Simulation summary

4H-SiC (space group P63mc), Cu on Si's site, 4H polytype, charge 0, spin 3/2, on the hexagonal site of Si, about C3v symmetry, nucleus: C with 4 Si at 1.88 to 1.89 Å, 4.76 Å from the atom with the most spin, mean of 6 alike by HSE06 => isotropic HFCC for ¹³C 3.46 MHz, b(¹³C) (where A∥ = a + 2b) 1.55 MHz, Voronoi spin population of the atom 0.039 electrons, s-orbital spin population in the atom's PAW sphere 0.002 electrons, p-orbital spin population in the atom's PAW sphere 0.024 electrons